DFT results

Q: What does r²SCAN+U+rVV10 shifted to the HSE06 gap give for RbCo2ScBr8 (C2/m)?
A: The refractive index at 589 nm (along b) is 1.90, the refractive index at 589 nm (at 42° from a) is 1.91 and the refractive index at 589 nm (at 33° from c) is 1.94.

Q: What does r2SCAN give for Li8SrCd4 (I4/mmm, #139)?
A: The unscreened plasma energy of free electrons is 5.40 eV, the least unscreened plasma energy over polarisations is 4.58 eV, the lowest plasmon is 8.17 eV, the plasmonic quality −ε1/ε2 at 633 nm is 2.0, the sunlight absorbed by an opaque piece is 23 % and the daylight through a 10 nm film is 49 %.